Computed values

formula	symmetry	case	theory	remark	M_tot per cell [μ_B]
trigonal Ru₅Co	P3̄m1	Ni_{Co}, x_Ni = 25%	DFT (PBEsol)	doubtful	3.474